compound & symmetry & method & remark & energy of mixing from Zn4SeTe3 and Zn4SeS3 in the Cm structure [meV/atom] \\
\hline
Zn4SeTeS2 & Cm & HSE & doubtful: it includes the strain energy of another functional's geometry & 37.16 \\